Simulation summary

* LiBaBi in Pnma: PBEsol, at 300 K with vibrations vibrationally corrected PBEsol equilibrium volume at 300 K 31.80 Å³ per atom
* Sc2ZrS4 in Cmmm: DFT (PBEsol) mass density 3.86 g cm⁻³, DOS at EF 0.43 per eV per atom
* B2 MgEr: PBEsol, quasi-harmonic to first order PBEsol mean coefficient of linear thermal expansion (CLTE) between 300 and 1000 K 15.4 10⁻⁶/K, αL (directional mean, 300 K, PBEsol) 14.7 10⁻⁶/K, mode-averaged Grüneisen parameter at 300 K calculated with the PBEsol functional 1.24, PBEsol thermal pressure coefficient at 300 K 1.96 MPa/K
* anti-Th3P4-type La4Sb3: a learned potential, quasi-harmonic to first order, on a structure that the potential relaxed and DFT didn't coefficient of linear thermal expansion parallel to c at 300 K (machine learning force field) 10.8 10⁻⁶/K
* Pd3Ba4Si5 in No. 146: DFT (r2SCAN) √⟨v_F²⟩ 2.92 10⁵ m/s
* BeGeN2 in No. 33: DFT (r2SCAN) cell volume per atom 9.2 Å³ per atom
* ordered Hf0.5Ti0.5Ru in No. 123, compare: mixture: BEEF-vdW against the same mixture formation energy from competing phases (BEEF-vdW) 26 meV/atom
* TaLi2NaO4 in No. 12: DFT (r2SCAN) cell volume per atom 10.3 Å³ per atom